Calculated properties

BaBePH (space group P3m1), (11-20) surface, 13.9 Å film
functional: DFT (PBEsol)
E_surf: 0.65 J m-2

CdZn3O4 (space group I-42m), (100) surface, 9.4 Å film
functional: DFT (PBEsol)
E_surf: 1.88 J m-2